DFT-PBEsol gives ScYLi2Se4 (space group No. 10) (remark: doubtful) a low-frequency dielectric constant of 20.9.